{"compound": "gas-phase ion-pair formation e⁻ + GeMeI2 → GeMeI⁺ + I⁻ + e⁻", "method": "ωB97M-V//ωB97X-D3(BJ)", "remark": "not checked against measurements", "minimum energy thermochemically required for the reaction at 0 K [eV]": 6.88}
{"compound": "gaseous PbI3⁻", "system": "singlet, anion of: lead triiodide", "method": "ωB97X-D3(BJ)", "centre-to-ligand Pb–I distance [Å]": 2.849, "bond angle ∠(I–Pb–I) [degrees]": 98}
{"compound": "amorphous InGaZnO4 (cooled at 270 K/ps)", "system": "O atom (bonded to 3 Ga and 1 Zn; to 3 Ga without the defect; 3.06 Å from the defect) at an O vacancy holding two H (charge +2; as one H on metal and a hydroxyl; the missing O was bonded to 3 Zn; nearest metals Zn at 1.8 Å, Zn at 2.2 Å, Zn at 2.5 Å, Zn at 3.2 Å and In at 3.7 Å)", "method": "LAK on r2SCAN geometries", "remark": "such values missed their lab check; a learned potential made the glass", "C_Q(¹⁷O) [MHz]": 2.80}
{"compound": "wurtzite CdSe", "system": "As dopant on a Se site (AsSe)", "method": "HSE", "remark": "this charge state isn't settled", "shortest As–Se bond length, q = +3 [Å]": 2.44, "Δr(As) from the lattice site, q = +3 [Å]": 2.29, "shortest As–Cd bond length, q = 0 [Å]": 2.59, "Δr(As) from the lattice site, q = 0 [Å]": 0.06}
{"compound": "first intermediate in the aqueous cleavage of the Si-O bond of Si(OSiH3)F2-OSiH3 (a cluster model of SiO2) by H3PO4 with H3O⁺", "system": "3 further explicit waters, etchant at 1 mol/L, its parts already together, associative path; at this point: adduct", "method": "B3LYP-D4/C-PCM", "Si-O bond distance (bond to the leaving group) [Å]": 1.667}
{"compound": "CdTe", "space_group": "F-43m", "system": "Frank partial bounding an intrinsic stacking fault, Burgers vector b = 1/3⟨111⟩, dislocation line ∥ ⟨110⟩, stacking fault plane (111), most stable core found, periodic dipole array, core–core distance 22 Å", "method": "r²SCAN", "remark": "not checked against measurements", "smallest Cd-Te bond distance at the Cd core [Å]": 2.75, "maximum Cd–Te bond length at the Cd core [Å]": 3.04, "shortest Cd-Cd bond length at the Cd core [Å]": 2.68, "length of the most extended cadmium–cadmium bond at the cadmium core [Å]": 2.86}
{"compound": "gas-phase reaction Sn(nBu)Cl3 → SnCl3 + nBu", "method": "ωB97M(2)//PBE0-D3(BJ)", "ΔH_diss(298 K) of the bond [kJ mol⁻¹]": 287.9}
{"compound": "Cu3Al", "space_group": "Pmmn", "system": "0.2 at.% excess Al, with the a axis shorter than b", "method": "r2SCAN + dilute-defect thermodynamics", "remark": "this method missed its lab check on diffusion in compounds", "apparent activation energy for diffusion parallel to c by the Al vacancy mechanism at 300 °C, formation and migration energies combined [eV]": 6.02, "apparent activation energy for diffusion parallel to c by the Cu vacancy mechanism at 300 °C, formation and migration energies combined [eV]": 1.86, "c-axis effective activation energy for diffusion mediated by Cu interstitials at 300 °C, E_f + E_m [eV]": 3.52}
{"compound": "t-phase (P42/nmc) HfO2 with La and Y dopants on 6.25% and 6.25% of the cation sites and compensating vacancies on 3.12% of the O sublattice", "system": "cell and ions relaxed to zero stress, single Hf28La2Y2O62 SQS cell", "method": "r2SCAN+rVV10", "remark": "not checked against measurements; the tetragonal cell is distorted, and is tetragonal only on average", "shortest axis of the pseudocubic unit cell [Å]": 5.115, "pseudocubic lattice parameter b_pc, with a_pc ≤ b_pc ≤ c_pc [Å]": 5.117, "largest of the three pseudocubic cell lengths [Å]": 5.161}
{"compound": "elementary step H* + Ru(CH3CH(CH2)CH3)F4* → CH3CH(CH3)CH3* + RuF4* on RuAl(100) (Al termination)", "method": "r2SCAN+rVV10//rev-vdW-DF2", "remark": "this method puts whole depositions too far uphill", "reaction energy for separately adsorbed reactants and products [eV]": -0.54}
{"compound": "centrosymmetric orthorhombic (Pbcn) HfO2 with Sc dopants on 6.25% of the metal sites and dopant-compensating vacancies on 1.56% of the O sites", "system": "Hf30Sc2O63 SQS supercell, one configuration, matched to the polar phase's (001) plane at -3% biaxial strain, own lowest-energy orientation", "method": "r2SCAN+rVV10", "unit-cell volume per cation site [Å3]": 35.60, "average in-plane normal stress, (σ_1 + σ_2)/2, tension positive [GPa]": -6.8}
{"compound": "the gas-phase dissociative ionization e⁻ + RhMe → Rh⁺ + CH3 + 2 e⁻", "method": "PBE0-D3(BJ)//ωB97X-D3(BJ)", "remark": "not checked against measurements; a ground state's spin is unsure; an atom's spin-orbit lowering may be too small", "minimum energy thermochemically required for the reaction at 0 K [eV]": 9.86}
{"compound": "amorphous phase of In-Ga-Zn-O with 5:1:3 cation stoichiometry", "system": "O atom (bonded to 3 In; 2.99 Å from the defect) at interstitial H (charge -1; as H on metal; nearest metals Zn at 1.7 Å, In at 1.8 Å, Zn at 2.6 Å, Zn at 3.1 Å and Ga at 3.2 Å)", "method": "HSE06 on r2SCAN geometries", "remark": "such values missed their lab check; a learned potential made the glass; usually not the lowest form at this charge", "C_Q(¹⁷O) [MHz]": 5.33}
{"compound": "hydroxylated α-Al2O3(0001) surface with 15.3 bridging OH groups per nm²", "system": "band of the bend of OH bonded to two Al (the highest in wavenumber of 3 such; 6 modes per cell) at the reacting site before the step O-H* + Hf(MeCp)2Me(OMe) → O-Hf(MeCp)2(OMe)* + CH4, supercell cross-section 1.4 nm²", "method": "rev-vdW-DF2", "remark": "such values missed their lab check in r2SCAN+rVV10", "ω_harm (intensity-weighted mean) [cm⁻¹]": 911}
{"compound": "the reaction Ti(N(CH3)2)2(NH2)* → Ti(HN(CH3)2)(N(CH3)2)(NH)* on N/Ti-terminated TiN(100)", "method": "optB88-vdW//rev-vdW-DF2", "remark": "this method puts whole depositions too far uphill", "reaction energy for separately adsorbed reactants and products [eV]": 0.79}
{"compound": "one Ag atom on substrate-free monolayer 1H-WS2 with one vacant W site", "method": "rev-vdW-DF2 on r2SCAN+rVV10 geometries", "remark": "the same calculation in r2SCAN+rVV10 missed its lab check", "maximum binding energy over all sites, relative to the free atom (positive = bound) [eV]": 2.88, "energy at the top of the pass-through barrier, relative to the atom far from the sheet [eV]": -2.86, "energy at the global minimum site vs. adatom on the pristine sheet [eV]": -2.31, "energy of the penetration transition state referenced to the adatom on the pristine sheet [eV]": -2.29}
{"compound": "gas-phase reaction SiFCl2⁻ → SiFCl + Cl⁻", "method": "ωB97M-V//ωB97X-D3(BJ)", "remark": "not checked against measurements", "E_diss at 0 K [eV]": 1.94}
{"compound": "V", "space_group": "Im-3m", "system": "O in an interstitial position (O(i)), most favorable position, O 6-fold coordinated by V, with respect to O in gaseous O2", "method": "r²SCAN", "remark": "this method missed its lab check on heats of solution; run without spin, though r2SCAN would give the crystal moments", "heat of solution without zero-point correction [eV]": -4.79, "solution energy E_sol including zero-point energy [eV]": -4.75}
{"compound": "the reactant complex of the gas-phase reaction Al(CH3CH(CH3)O)(CH3)2 + Si(OH)(OSiH3)3 → Al(OSi(OSiH3)3)(CH3)2 + CH3CH(CH3)OH", "system": "singlet; second reactant: a molecular model of a lone silanol; surface modeled: silica", "method": "PBE0-D3(BJ)//ωB97X-D3(BJ)", "remark": "not checked against measurements", "298 K enthalpy referenced to the isolated reactants [kJ mol⁻¹]": -96.4}
{"compound": "antipolar Pbca-Hf0.5Zr0.5O2 with 3.12% of the host cations replaced by calcium and 1.56% of the oxygen sites left vacant to compensate", "system": "Zr16Hf15CaO63 SQS supercell, one configuration, matched to the polar phase's (111) plane at +3% biaxial strain, own lowest-energy orientation", "method": "r2SCAN+rVV10", "remark": "not checked against measurements", "total energy difference with respect to the Pca2_1 ferroelectric film [meV per formula unit]": 3.2}
{"compound": "aqueous conversion of [Ti(HPO4)(OH)3(H2O)2]⁻ (distorted octahedral, singlet, ligand bound by 1 phosphoryl O, protonated at phosphoryl O) to [Ti(HPO4)(OH)3]⁻ (trigonal bipyramidal, singlet, ligand bound by 2 phosphoryl O, protonated at phosphoryl O)", "system": "balanced by liquid water; ligand, in any protonation state: phosphate", "method": "LC-ωPBE-D3(BJ)/SMD//B3LYP-D4 with no outer waters", "remark": "not checked against measurements", "ΔG°(25 °C) [kJ mol⁻¹]": -18.4}
{"compound": "HfO2/InP(001) stack (In-terminated substrate)", "system": "mean line of the regular Hf atoms inside the amorphous HfO2 in a stack", "method": "r2SCAN ΔSCF on HSE06 geometries", "remark": "one small model of the interface", "Hf 4f core-electron binding energy shift (ΔCEBE) from gas-phase HfF4 (vacuum-level reference) to the solid (InP VBM reference) [eV]": -9.58}
{"compound": "SiC", "space_group": "P63mc", "system": "(0001) 1SSF(3,1), polytype 4H, Zhdanov numbers along the outward normal of the Si face, biaxially stretched by 2% in-plane", "method": "r²SCAN", "remark": "not checked against measurements", "fault energy per unit area [mJ/m²]": 14.0}
{"compound": "wz-GaN:Zn,Ge with 8.33% Zn and 8.33% Ge as percentages of all cation sites", "system": "cell and ions relaxed to zero stress, single Ga40Zn4Ge4N48 SQS cell", "method": "r2SCAN+rVV10", "remark": "not checked against measurements", "electromechanical coupling factor kt² [%]": 1.5}
{"compound": "aluminum-doped Si3Ge (P-4m2) with [Al_Ge] = 1.5×10²¹ cm⁻³ (12.5% of that sublattice)", "system": "ordered alloy supercell, periodic charge-neutral doping, pristine r2SCAN lattice constants, SOC not included", "method": "LAK on r2SCAN geometries", "remark": "not checked against measurements", "impurity scattering potential for holes (rms matrix element times cell volume) at q = 0.81 Å⁻¹ and 0.34 eV from the valence band edge [eV Å³]": 96}
{"compound": "monoclinic (P21/c) Hf0.5Zr0.5O2 with Ca on 6.25% of the cation sites and Nb on 12.5% of the cation sites", "system": "stress-free, one quasi-random Hf13Zr13Nb4Ca2O64 cell", "method": "LDA", "remark": "not checked against measurements", "calculated E_gap (counting any defect levels) [eV]": 3.09}
{"compound": "removal of one oxygen atom from an isolated ScOCl molecule to leave ScCl", "method": "PBE0-D3(BJ)//ωB97X-D3(BJ)", "remark": "not checked against measurements; a ground state's spin is unsure", "dissociation energy at 0 K [eV]": 6.95}
{"compound": "a-SiO2 with a surface OH coverage of 4.1 per nm²", "system": "reaction [C4H7O2]* + HfCl4 → Cl* + [C4H7O2]HfCl3 at a full inhibitor layer of butanoic acid (bound by nPrCOOH + OH* → C4H7O2* + H2O; 3.4 per nm²), simulation cell cross-section 1.45 nm²", "method": "HSE06-D3(BJ)//r2SCAN+rVV10", "remark": "not checked against measurements; an unconfirmed saddle; one patch of a glass that a learned potential made; the slab has a lower form", "E_TS relative to the separated reactants [eV]": -0.09, "transition-state energy relative to the adsorbed state [eV]": 1.56}
{"compound": "clean Pt(111) compared with amorphous SiO2 with an OH density of 4.1 nm⁻²", "system": "initial uptake of dicarbonyl(methylcyclopentadienyl)(nitrosyl)molybdenum with no inhibitor, under 10 Pa of precursor", "method": "transition-state theory on r2SCAN+rVV10 (no better than guessing on published processes)", "remark": "this method missed its lab check on sticking probabilities; first steps on ideal surfaces, not a film's selectivity; one patch of a glass that a learned potential made; the slab has a lower form; this approach missed its lab check on selectivity; uptake on Pt(111) may be too high", "log10 of the uptake selectivity for Pt(111) over SiO2 (ratio of rates) at 150 °C": 13.4, "log10 of the uptake selectivity for Pt(111) over SiO2 (ratio of rates) at 250 °C": 11.8, "log10 of the uptake selectivity for Pt(111) over SiO2 (ratio of rates) at 350 °C": 10.7}
{"compound": "amorphous phase of In-Ga-Zn-O with 1:3:2 cation stoichiometry", "system": "Ga atom (bonded to 4 O; 3.73 Å from the defect) at interstitial H (charge +1; as a hydroxyl; nearest metals Zn at 2.4 Å, In at 2.4 Å, Zn at 2.5 Å, Zn at 2.7 Å and Zn at 2.7 Å)", "method": "LAK on r2SCAN geometries", "remark": "such values missed their lab check; a learned potential made the glass", "⁷¹Ga quadrupolar coupling constant C_Q [MHz]": 12.7}
{"compound": "Al3Sc", "space_group": "Pm-3m", "system": "O trapped at a vacancy of Al, O next to 3 Al and 2 Sc, including the vacancy's formation, O taken from H2O with release of H2, removed Al referred to the pure element", "method": "PBEsol on rescaled r2SCAN geometries", "remark": "not checked against measurements", "heat of solution without zero-point correction [eV]": 0.87, "heat of solution with the ZPE correction calculated in r2SCAN [eV]": 0.64}
{"compound": "Zn atom dissolved interstitially in amorphous Ti42C17N41", "system": "seeded in the largest open-volume sites and relaxed, site-averaged", "method": "r²SCAN", "remark": "a learned potential made the glass", "Bader effective charge of Zn at its stable site, positive for electron loss [e]": 0.71, "Bader volume of Zn at its equilibrium site [Å3]": 12.3, "magnetic moment of Zn at its equilibrium site [μ_B]": 0.0, "nearest-neighbor distance of Zn in the relaxed structure [Å]": 2.02}